[transition-state theory on rev-vdW-DF2//r2SCAN+rVV10] amorphous HfO₂ surface with an OH density of 6.7 nm⁻², reaction O-H* + ZrCl4 → O-ZrCl3* + HCl at a full inhibitor layer of butanethiol (bound by BuSH + OH* → C4H9S* + H2O; 3.3 per nm²), lateral cell area 1.19 nm², under 10 Pa of gas (remark: not checked against measurements; from a constrained structure, not a true saddle; one patch of a glass that a learned potential made; the separated products may be too high; with estimated vibrations): base-10 logarithm of the per-site net rate in s⁻¹ at 150 °C, assuming no competing reactions = 4.0, base-10 logarithm of the per-site net rate in s⁻¹ at 250 °C, assuming no competing reactions = 3.5, base-10 logarithm of the per-site net rate in s⁻¹ at 350 °C, assuming no competing reactions = 2.7
[transition-state theory on r2SCAN+rVV10] pristine TiN(100), reaction Mo(CO)6 → Mo(CO)5* + CO* at a full inhibitor layer of 1,2,4-triazole (bound by triazole → C2H2N3* + ½ H2; 5.6 per nm²), less one molecule per cell,, lateral cell area 1.78 nm², under 10 Pa of gas (remark: not checked against measurements; from a constrained structure, not a true saddle; its electronic state is in doubt; the final products' energy is unknown; with estimated vibrations): base-10 logarithm of the per-site net rate in s⁻¹ at 150 °C, assuming no competing reactions = -41.9, base-10 logarithm of the per-site net rate in s⁻¹ at 250 °C, assuming no competing reactions = -34.3, base-10 logarithm of the per-site net rate in s⁻¹ at 350 °C, assuming no competing reactions = -29.1
[transition-state theory on rev-vdW-DF2//r2SCAN+rVV10] amorphous MoO3 with 4.1 OH per nm² (a model of molybdenum's native oxide), carrying the product of O-H* + Ru(EtCp)(NC4H4) → O-Ru(EtCp)* + pyrrole, reaction Ru(EtCp)* + H2 → RuH(EtCp)* + H* (with that H on an atom that held the fragment), lateral cell area 1.46 nm², under 10 Pa of gas (remark: not checked against measurements; from a constrained structure, not a true saddle; one patch of a glass that a learned potential made; the precursor's own reaction is doubtful; the product can fall back, so it assumes a further step that takes 1 s; with estimated vibrations): base-10 logarithm of the per-site net rate in s⁻¹ at 150 °C, assuming no competing reactions = -11.3, base-10 logarithm of the per-site net rate in s⁻¹ at 250 °C, assuming no competing reactions = -11.1, base-10 logarithm of the per-site net rate in s⁻¹ at 350 °C, assuming no competing reactions = -11.0, base-10 logarithm of the per-site net rate in s⁻¹ at 450 °C, assuming no competing reactions = -10.9
[transition-state theory on rev-vdW-DF2//r2SCAN+rVV10] tungsten (110) surface with an ordered (2×1) oxygen adlayer in three-fold hollows at half-monolayer coverage, reaction Hf(NMe2)4 → C8H23HfN4* + H* (by C-H scission, on the surface's metal atoms; Hf(NMe2)4 = tetrakis(dimethylamido)hafnium) at a full inhibitor layer of aniline (bound by aniline → C6H6N* + ½ H2; 3.5 per nm²), less one molecule per cell,, lateral cell area 1.70 nm², under 10 Pa of gas (remark: not checked against measurements; a product has no bond to the surface, and might desorb; assumes that the H is carried off; with estimated vibrations): base-10 logarithm of the per-site net rate in s⁻¹ at 150 °C, assuming no competing reactions = -3.0, base-10 logarithm of the per-site net rate in s⁻¹ at 250 °C, assuming no competing reactions = -3.8, base-10 logarithm of the per-site net rate in s⁻¹ at 350 °C, assuming no competing reactions = -4.3
[transition-state theory on r2SCAN+rVV10] clean (111) facet of Cu, reaction TiBr4 → TiBr3* + Br* at a full inhibitor layer of aniline (bound by aniline → C6H6N* + ½ H2; 5.4 per nm²), lateral cell area 1.48 nm², under 10 Pa of gas (remark: not checked against measurements; a surface atom is drawn up, over an unknown barrier; from a constrained structure, not a true saddle; includes a rearrangement of the surface; the inhibitors move aside, over an unknown barrier; the product can fall back, so it assumes a further step that takes 1 s; the top may be a constrained point on the way into the layer; the top of the way in, as none of the reaction's own was located; with estimated vibrations): base-10 logarithm of the per-site net rate in s⁻¹ at 250 °C, assuming no competing reactions = -23.5, base-10 logarithm of the per-site net rate in s⁻¹ at 400 °C, assuming no competing reactions = -18.3, base-10 logarithm of the per-site net rate in s⁻¹ at 550 °C, assuming no competing reactions = -15.6
[transition-state theory on rev-vdW-DF2//r2SCAN+rVV10] hydroxylated monoclinic ZrO₂(1̄11) with 4.5 bridging OH nm⁻², reaction [C4H8O]H* + MoCl5 → [C4H8O]MoCl4* + HCl at a full inhibitor layer of butanal (bound by butanal + H* → C4H9O*; 3.0 per nm²), less one molecule per cell,, lateral cell area 1.33 nm², under 10 Pa of gas (remark: not checked against measurements; other bonds change too; with estimated vibrations): base-10 logarithm of the per-site net rate in s⁻¹ at 250 °C, assuming no competing reactions = 4.1, base-10 logarithm of the per-site net rate in s⁻¹ at 400 °C, assuming no competing reactions = 4.1, base-10 logarithm of the per-site net rate in s⁻¹ at 550 °C, assuming no competing reactions = 3.8
[transition-state theory on optB88-vdW//r2SCAN+rVV10] clean (110) facet of Mo, reaction C4H10O3P* + H2 → BuPO3H2 + H* at a full inhibitor layer of butylphosphonic acid (bound by BuPO3H2 → PC4H10O3* + ½ H2; 5.9 per nm²), lateral cell area 1.54 nm², under 10 Pa of gas (remark: r2SCAN+rVV10 missed its lab check on layers' densities and losses; a higher saddle may lie on the way; a lower path may exist; other bonds change too; the loss may only thin the layer): base-10 logarithm of the per-site net rate in s⁻¹ at 150 °C, assuming no competing reactions = -12.2, base-10 logarithm of the per-site net rate in s⁻¹ at 250 °C, assuming no competing reactions = -9.3, base-10 logarithm of the per-site net rate in s⁻¹ at 350 °C, assuming no competing reactions = -7.3, base-10 logarithm of the per-site net rate in s⁻¹ at 450 °C, assuming no competing reactions = -5.9
[transition-state theory on optB88-vdW//r2SCAN+rVV10] clean (0001) facet of Ru, reaction HfCp2Me2 → Hf(C5H5)Me2* + C5H5* (HfCp2Me2 = bis(cyclopentadienyl)dimethylhafnium) at a full inhibitor layer of butanethiol (bound by BuSH → C4H9S* + ½ H2; 5.7 per nm²), lateral cell area 1.57 nm², under 10 Pa of gas (remark: not checked against measurements; a surface atom is drawn up, over an unknown barrier; from a constrained structure, not a true saddle; the final products' energy is unknown; with estimated vibrations): base-10 logarithm of the per-site net rate in s⁻¹ at 150 °C, assuming no competing reactions = -68.7, base-10 logarithm of the per-site net rate in s⁻¹ at 250 °C, assuming no competing reactions = -56.2, base-10 logarithm of the per-site net rate in s⁻¹ at 350 °C, assuming no competing reactions = -47.7
[transition-state theory on optB88-vdW//r2SCAN+rVV10] bare Pt(111), reaction [C4H7O]* + Hf(NMe2)4 → NMe2* + [C4H7O]Hf(NMe2)3* (Hf(NMe2)4 = tetrakis(dimethylamido)hafnium) at a full inhibitor layer of butanal (bound by butanal → C4H7O* + ½ H2; 5.4 per nm²), less one molecule per cell,, 1.67 nm² cell, gas at 10 Pa (remark: not checked against measurements; from a constrained structure, not a true saddle; the product can fall back, so it assumes a further step that takes 1 s; the reference layer relaxed to a lower form; with estimated vibrations): base-10 logarithm of the per-site net rate in s⁻¹ at 150 °C, assuming no competing reactions = -24.1, base-10 logarithm of the per-site net rate in s⁻¹ at 250 °C, assuming no competing reactions = -23.0, base-10 logarithm of the per-site net rate in s⁻¹ at 350 °C, assuming no competing reactions = -22.3
[transition-state theory on optB88-vdW//r2SCAN+rVV10] amorphous SiO₂ surface with an OH density of 4.1 nm⁻², reaction O-H* + HfCl4 → O-HfCl3* + HCl at a full inhibitor layer of phenylphosphonic acid (bound by PhPO3H2 + OH* → PC6H6O3* + H2O; 3.4 per nm²), less one molecule per cell,, lateral cell area 1.45 nm², under 10 Pa of gas (remark: not checked against measurements; one patch of a glass that a learned potential made; the slab has a lower form; with estimated vibrations): base-10 logarithm of the per-site net rate in s⁻¹ at 150 °C, assuming no competing reactions = -6.2, base-10 logarithm of the per-site net rate in s⁻¹ at 250 °C, assuming no competing reactions = -2.5, base-10 logarithm of the per-site net rate in s⁻¹ at 350 °C, assuming no competing reactions = 0.0
[transition-state theory on HSE06-D3(BJ)//r2SCAN+rVV10] Si0.5Ge0.5(100)-(2×1), with one H on each dimer atom, reaction Ge-H* + B2H6 → Ge-B2H5* + H2, 1.22 nm² cell, gas at 10 Pa (remark: r2SCAN+rVV10 missed its lab check on sticking probabilities; one random arrangement of the alloy; other bonds change too): base-10 logarithm of the per-site net rate in s⁻¹ at 150 °C, assuming no competing reactions = -9.8, base-10 logarithm of the per-site net rate in s⁻¹ at 250 °C, assuming no competing reactions = -7.6, base-10 logarithm of the per-site net rate in s⁻¹ at 350 °C, assuming no competing reactions = -6.0, base-10 logarithm of the per-site net rate in s⁻¹ at 450 °C, assuming no competing reactions = -4.8
[transition-state theory on ωB97M-V//r2SCAN+rVV10] a-Si₃N₄ slab terminated by NH₂ (4.3 nm⁻²) and NH (4.3 nm⁻²), reaction N-H* + Rh(acac)3 → N-Rh(acac)2* + Hacac (Rh(acac)3 = tris(acetylacetonato)rhodium), lateral cell area 2.33 nm², under 10 Pa of gas (remark: r2SCAN+rVV10 missed its lab check on sticking probabilities; a lower path may exist; its edge-sharing tetrahedra may be unusually reactive; one patch of a glass that a learned potential made; the slab has a lower form): base-10 logarithm of the per-site net rate in s⁻¹ at 150 °C, assuming no competing reactions = -10.4, base-10 logarithm of the per-site net rate in s⁻¹ at 250 °C, assuming no competing reactions = -8.4, base-10 logarithm of the per-site net rate in s⁻¹ at 350 °C, assuming no competing reactions = -7.4, base-10 logarithm of the per-site net rate in s⁻¹ at 450 °C, assuming no competing reactions = -6.8